| Crystal | System | Functional | Remark | Result |
|---|---|---|---|---|
| free pair of neutral argon and potassium atoms | lowest-energy state found, with respect to the isolated atoms | scalar-relativistic LDA | not checked against measurements | interaction energy at a separation of 0.15 Å 11811.3 eV; interaction energy at a separation of 0.2 Å 6783.9 eV; interaction energy at a separation of 0.25 Å 4342.1 eV; interaction energy at a separation of 0.3 Å 2958.2 eV; interaction energy at a separation of 0.35 Å 2034.8 eV; interaction energy at a separation of 0.4 Å 1446.6 eV |
| gas-phase dissociative ionization e⁻ + AlMeI → AlI + CH3⁺ + 2 e⁻ | - | B2GP-PLYP-D3(BJ)//ωB97X-D3(BJ) | not checked against measurements | thermodynamic energy threshold E_thr at 0 K 11.26 eV |